Calculated properties

| Crystal | Symmetry | Theory | Result |
|---|---|---|---|
| Bi₅Ca₂Sr₅ | C2/m | r2SCAN+rVV10 | strontium 4d density of states at the Fermi energy per eV per strontium atom 0.13; calcium 3d density of states at the Fermi energy per eV per calcium atom 0.083; bismuth 6s density of states at the Fermi energy per eV per bismuth atom 0.002; bismuth 6p density of states at the Fermi energy per eV per bismuth atom 0.46 |
| Ba₈In₂Sr | Imm2 | DFT (r2SCAN) | barium 5d density of states at the Fermi energy per eV per barium atom 0.63; strontium 4d density of states at the Fermi energy per eV per strontium atom 0.55; indium 5s density of states at the Fermi energy per eV per indium atom 0.018; indium 5p density of states at the Fermi energy per eV per indium atom 0.58 |